Q: What does r²SCAN-D4/SMD//B3LYP-D4 give for HO2⁻-mediated Si–H bond oxidation of the SiGe model cluster SiH(GeH3)F–H in aqueous solution (stepwise oxidative pathway, 1 M etchant, 3 added explicit waters) (remark: this method missed its lab check)?
A: The ΔG of the reactant complex vs. separated reactants (25 °C) is 21.4 kJ mol⁻¹, the G(adduct intermediate) − G(separated reactants) at 25 °C is -36.9 kJ mol⁻¹, the Gibbs free energy change from the separate reactants to transition state 2 (O–H bond formation, Si–H and O–O bond rupture, H transfer) at 25 °C is -15.0 kJ mol⁻¹ and the ΔG of the product complex vs. separated reactants (25 °C) is -458.1 kJ mol⁻¹.

Q: What does r²SCAN+rVV10 give for the 4-formula-unit SrTiO3 perovskite supercell with 1 Mg substituted for Ti and 2 La for Sr (most stable configuration found, fully relaxed, P1 symmetry, pseudocubic a ≤ b ≤ c) (remark: this method missed its lab check; the cell is polar, so this may be a frozen ferroelectric's response; omits the quantum motion that keeps real SrTiO3 non-polar)?
A: The soft phonon frequency for polarization along a is 69 cm⁻¹, the soft-mode frequency (E ∥ b) is 149 cm⁻¹, the frequency of the soft mode polarized along c is 101 cm⁻¹, the proportion of the ionic dielectric response along a arising from the soft phonon is 0.11, the relative weight of the soft mode in the phonon part of the permittivity (E ∥ b) is 0.40 and the proportion of the ionic dielectric response along c arising from the soft phonon is 0.54.

Q: What does a collision-limit estimate on ωB97M-V//PBE0-D3(BJ) with Lindemann falloff give for the gas-phase reaction MoOBr → MoO + Br (remark: not checked against measurements)?
A: The log10 of the upper-bound rate coefficient in s⁻¹ (300 °C, 100 Pa N2 buffer gas) is -26.0.

Q: What does rev-vdW-DF2 give for AlH3Cl* → AlH3* + Cl* on W(110)?
A: The Al-Cl bond length in the transition state (breaking bond) is 2.73 angstrom, the rigid-slab imaginary frequency at the first-order saddle point, given as a positive number is 104 cm⁻¹, the net QTAIM charge on the adsorbate in the transition state is -0.59 e and the ZPE difference between transition state and initial state is -0.03 eV.

Q: What does LDA on r²SCAN+rVV10 geometries give for an O vacancy at the 180° domain wall on (010) in polar orthorhombic (Pca2₁) Hf0.5Zr0.5O2 (one defect of charge 0 per 53 Å² of wall, located at (0.25, 0.25, 0.25) of the non-polar parent cell, 4-coordinate oxygen site, cation species alternating plane by plane along c, tetragonal pattern conserved, polar layers in registry) (remark: not checked against measurements)?
A: The E_bind (defect–wall, positive when attractive) is -0.003 eV and the defect energy offset between the two domains, magnitude is 0.034 eV.

Task: estimate the PBE0-D3(BJ) result for gaseous Ag(guan) (guan: N,N'-diisopropyl-2-dimethylamidoguanidinato).
Answer: minimum Ag-N distance from the central atom to a ligand 2.247 angstrom, longest Ag-N bond length, centre to ligand 2.255 angstrom, intrinsic atomic orbital charge on the central Ag 0.62 e and QTAIM charge on the central Ag 0.54 e

Task: estimate the r²SCAN on rescaled PBEsol geometries result for a free-standing (100) nanofilm (thickness 2.94 nm) of cubic Pt (No. 225) (number of atomic layers N = 15) (remark: not checked against measurements).
Answer: energy per atom relative to the bulk crystal at 0 K 0.133 eV atom⁻¹ and (E − E_bulk)/A at 0 K (A the nominal surface area) 2.05 J/m2

Q: What does transition-state theory on optB88-vdW//r²SCAN+rVV10 give for TiCl4 adsorbed on a full inhibitor layer of butanethiol (bound by BuSH + OH* → C4H9S* + H2O; 2.7 per nm²) on amorphous TiO2 film surface with an areal OH density of 4.1/nm² (supercell area of 1.46 nm²) (remark: not checked against measurements; one patch of a glass that a learned potential made; with estimated vibrations)?
A: The Arrhenius activation energy of molecular desorption at 250 °C is 1.51 eV, the common logarithm of k_des in s⁻¹ for the molecularly adsorbed species leaving intact at 150 °C is -0.9, the common logarithm of k_des in s⁻¹ for the molecularly adsorbed species leaving intact at 250 °C is 2.6 and the common logarithm of k_des in s⁻¹ for the molecularly adsorbed species leaving intact at 350 °C is 4.9.

Q: What does r2SCAN give for interstitial hydrogen at an intrinsic stacking fault on the (111) plane of cubic GaN (No. 216) (charge state +1)?
A: The net atomic charge of H from Bader analysis, lowest-energy site in the fault is 0.23 e, the shortest interatomic distance from H at its lowest-energy position in the fault is 1.009 angstrom, the Bader charge on H in the bulk-like region far from the fault is 0.39 e and the nearest-neighbor distance of H far from the fault is 1.033 angstrom.

Q: What does HSE06 give for a gadolinium-for-aluminum substitution in alpha-Al2O3 (zero net charge)?
A: The smallest eigenvalue of the on-site force-constant matrix of Gd is 16.2 eV/Å², the intermediate principal on-site spring constant k_mid of gadolinium is 34.8 eV/Å² and the Gd self-force constant along the stiffest principal axis is 34.8 eV/Å².

Task: estimate the HSE06-D3//r²SCAN+rVV10 result for thiophene adsorbed on β-Si3N4(0001) with 6.0 F and 6.0 NH per nm² (undissociated, 0.67 molecules/nm²) (remark: not checked against measurements).
Answer: E_ad (negative values indicate attraction to the surface) -0.54 eV

Q: What does rev-vdW-DF2 give for the reaction Ru(tmm)(CO)3(g) + 5/2 HCHO(g) → Ru(s) + 2 C2H4(g) + 11/2 CO(g) + 3/2 H2(g) (tmm: trimethylenemethane) (remark: this method missed its lab check, putting depositions too far uphill)?
A: The ΔE_el for the reaction is 3.73 eV, the Gibbs free energy of reaction at 200 °C and 1 bar partial pressure of each gas is -0.57 eV, the Gibbs free energy of reaction at 300 °C and 1 bar partial pressure of each gas is -1.36 eV and the Gibbs free energy of reaction at 400 °C and 1 bar partial pressure of each gas is -2.14 eV.

Task: estimate the r²SCAN+rVV10 result for an isolated N atom on suspended monolayer h-BN with one B monovacancy (at the point of landing).
Answer: out-of-plane distance from the sheet's midplane 0.49 angstrom, Bader charge q on the N atom 0.01 e, magnetic moment in the PAW sphere of N 0.00 μB, shortest distance from the guest N to the sheet's N 1.48 Å, maximum displacement d_max of any atom in the sheet 0.40 angstrom and net spin magnetic moment μ_s 0.00 Bohr magnetons

Task: estimate the binary-encounter-Bethe (BEB) theory on Hartree-Fock orbitals with an ωB97M-V threshold result for gaseous MnBr(CO)3 (name: bromotricarbonylmanganese) (remark: not checked against measurements; its ionization threshold is unsure; Hartree-Fock's electronic state may differ from DFT's).
Answer: Maxwellian electron-impact ionization rate coefficient at T_e = 2 eV 3.1e-16 m³/s, Maxwellian electron-impact ionization rate coefficient at T_e = 3 eV 2.4e-15 m³/s, Maxwellian electron-impact ionization rate coefficient at T_e = 5 eV 1.5e-14 m³/s and Maxwellian electron-impact ionization rate coefficient at T_e = 10 eV 8.3e-14 m³/s

Task: estimate the PBEsol result for rutile-phase TiO2 containing 2 Al in place of Ti and 1 vacant O site per 8 formula units (lowest-energy configuration found, (101) film coherently strained to IrO2, space group P1, ideal rutile axes) (remark: the same calculation in r2SCAN+rVV10 missed its lab check; r2SCAN+rVV10 missed a lab check of how strain shifts anatase's soft mode; undoped rutile TiO2 comes out much too soft).
Answer: soft phonon frequency for polarization along a 264 cm⁻¹, soft-mode frequency (E ∥ b) 264 cm⁻¹, frequency of the soft mode polarized along c 127 cm⁻¹, proportion of the ionic dielectric response along a arising from the soft phonon 0.15, relative weight of the soft mode in the phonon part of the permittivity (E ∥ b) 0.17 and proportion of the ionic dielectric response along c arising from the soft phonon 0.42

Q: What does transition-state theory on HSE06-D3(BJ)//r²SCAN+rVV10 give for the etch step (*Si)3Si(OH) + HBr(g) → (*Si)3SiBr + H2O(g) (HBr replacing OH) on fully OH-capped Si(111) (1:1 ratio of OH to top-layer Si) (in-plane cell area of 1.15 nm²) (remark: r2SCAN+rVV10 missed its lab check on barriers; a higher saddle may lie on the way; the saddle covers only a later part of the step)?
A: The log base 10 of the number of barrier crossings per second per open site from the gas at 25 °C and 1 Torr is 0.5, the log base 10 of the number of barrier crossings per second per open site from the gas at 250 °C and 1 Torr is 0.8, the log base 10 of the number of barrier crossings per second per open site from the gas at 600 °C and 1 Torr is 1.0, the decadic logarithm of the rate coefficient in s⁻¹ for passage over the barrier from the path's initial configuration at 25 °C is 1.6, the decadic logarithm of the rate coefficient in s⁻¹ for passage over the barrier from the path's initial configuration at 250 °C is 6.3 and the decadic logarithm of the rate coefficient in s⁻¹ for passage over the barrier from the path's initial configuration at 600 °C is 8.7.

Task: estimate the PBEsol result for Ti solute at the Σ11 (332)/[1-10] symmetrical tilt grain boundary of bcc Mo (solute coverage of one atom per 0.93 nm²) (remark: only its sign in r2SCAN was checked against measurements).
Answer: Δ(2γ_int) per solute atom in the Rice-Wang model, solute in the as-cleaved position (negative = embrittling) -0.12 eV

Task: estimate the a collision-limit estimate on ωB97M-V//PBE0-D3(BJ) result for the gas-phase reaction Y(OAc)3 → Y(OAc)2 + OAc (remark: not checked against measurements; the functionals disagree widely).
Answer: log10 of an upper bound on the high-pressure rate constant in s⁻¹ at 200 °C -47.5, log10 of an upper bound on the high-pressure rate constant in s⁻¹ at 300 °C -35.7 and log10 of an upper bound on the high-pressure rate constant in s⁻¹ at 400 °C -27.5

Task: estimate the HSE06 result for F on O's site in HfZrO4 (P-1) (an ordered alloy, on the 2i site with 1 Hf + 2 Zr + 1 O neighbours at a mean 2.20 Å).
Answer: nearest-neighbour distance d_NN of F (neighbour: Zr), charge +1 2.17 angstrom, off-centre displacement of the F atom at charge +1 0.07 angstrom, nearest-neighbour distance d_NN of F (neighbour: Hf), charge 0 2.17 angstrom and off-centre displacement of the F atom at charge 0 0.06 angstrom

Q: What does ωB97X-D3(BJ) give for gaseous TiCl2(NH3) (name: amminedichlorotitanium)?
A: The ZPE correction is 1.102 eV, the harmonic frequency of the softest vibrational mode is 52 cm⁻¹ and the highest harmonic vibrational frequency is 3604 cm⁻¹.

Task: estimate the r²SCAN+rVV10 result for the reaction SiH4(g) → SiH3* + H* (dissociative adsorption) at the two atoms of one dimer (bare Ge and bare Ge) on clean Si0.75Ge0.25(001)-(2×1), coherently strained to the Si lattice constant (−1.0%) (surface supercell of 2.36 nm²) (remark: one random arrangement of the alloy).
Answer: d(Si–Ge) at the TS (bond formed) 2.71 angstrom, d(H–Ge) at the TS (bond formed) 1.65 angstrom, TS bond length of the Si–H bond that is cleaved 1.80 angstrom and lower bound on the imaginary mode frequency at the first-order saddle point 268 cm⁻¹

Task: estimate the a collision-limit estimate on PBE0-D3(BJ) result for the gas-phase reaction ZrCl2(OiPr)2 → ZrCl(OiPr)2 + Cl (remark: not checked against measurements).
Answer: log10 of an upper bound on the high-pressure rate constant in s⁻¹ at 200 °C -37.4, log10 of an upper bound on the high-pressure rate constant in s⁻¹ at 300 °C -27.9 and log10 of an upper bound on the high-pressure rate constant in s⁻¹ at 400 °C -21.2

Task: estimate the r2SCAN result for an O atom (bonded to 3 In and 1 Ga; 3.01 Å from the defect) at an O vacancy holding one H (charge +1; as H on metal; the missing O was bonded to 4 In; nearest metals In at 2.2 Å, In at 2.3 Å, In at 2.5 Å, In at 2.5 Å and Ga at 3.5 Å) in InGaZnO4 in a low-density amorphous state at 5.53 g/cm³ (remark: not checked against measurements; a learned potential made the glass; without the cell's charged background, about 0.2 eV higher per unit of positive charge; with the core hole its sign may differ).
Answer: initial-state O 1s core-level binding energy shift relative to the O average in the defect-free film -0.09 eV and O 1s binding energy shift without final-state effects, relative to the same atom in the absence of the defect 0.07 eV

Task: estimate the ωB97M-V//ωB97X-D3(BJ) result for the gas-phase dissociation BMe3(PH3)⁺ → BMe2(PH3)⁺ + CH3 (remark: not checked against measurements).
Answer: dissociation energy D_0 0.35 eV